## 2H-ZnS
a fit to the RPA's screening (on r²SCAN's bands) results
range-separation parameter of the model dielectric function: 1.29 Å⁻¹

## Li2CdGeS4 in Pmn21
a fit to the RPA's screening (on r²SCAN's bands) results
range-separation parameter of the model dielectric function: 1.22 Å⁻¹